* LiCaSn [P-6m2]: WC (remark: without LO-TO splitting) top zone-centre optical mode 365 cm-1
* ZrTaNb4N6 [C2/m, monoclinic], at 2.5 GPa: DFT (PBEsol) electronic DOS in a window of about ±0.4 eV centered on the Fermi energy 0.322 states/eV per atom
* B2 CoFe [Pm-3m]: PW91 (remark: doubtful) magnetization M 0.11 μB per atom; vs experiment: saturation moment per atom = 2.35 μB (CsCl type (B2), atomically ordered)
* PdAu2Sn [Fm-3m]: DFT (PBEsol) theoretical band gap 0.00 eV